First-principles data

| crystal | symmetry | case | method | remark | highest zone-center phonon [cm⁻¹] |
|---|---|---|---|---|---|
| orthorhombic Ca-Y-Ir-Ga compound CaYIr$_2$Ga | Imm2 | applied [001]–[100] shear of +3% | PET-MAD-S 1.6 (machine-learned potential) | without LO-TO splitting | 231 |
| tetragonal Ti-Zn-Bi compound TiZnBi | I4/mmm | applied [110]–[001] shear of +5.4% | r2SCAN meta-GGA | without LO-TO splitting | 267 |
| monoclinic nickel trialuminide (NiAl$_3$) | C2/m | - | DFT-LDA | without LO-TO splitting | 403 |
| CdSiN2 | I-42d | +1.2% biaxial strain in the (001) plane | HSE06 hybrid DFT | without LO-TO splitting | 922 |